Calculated properties

monoclinic GaSrH5 (space group P2_1) / r²SCAN / magnetic moment per atom: 0.0 μB/atom
rhombohedral Pb8CdCs6 (space group R-3) / r2SCAN+rVV10 / magnetic moment per atom: 0.0 μB/atom
UOBr4 (space group I4/m) / r2SCAN+D4 / magnetic moment per atom: 0.0 μB/atom
2H-NbLiS2 / rev-vdW-DF2 / magnetic moment per atom: 0.0 μB/atom
monoclinic NbOIBr (space group C2) / r2SCAN+rVV10 / magnetic moment per atom: 0.0 μB/atom
orthorhombic AuPd2K3H7 (space group Pmmm) / r2SCAN+rVV10 / magnetic moment per atom: 0.0 μB/atom
tetragonal Bi3Ba2K2Rb (space group I-42m) / r2SCAN+rVV10 / magnetic moment per atom: 0.0 μB/atom
Li2AlGe (space group Fm-3m) / r²SCAN / magnetic moment per atom: 0.0 μB/atom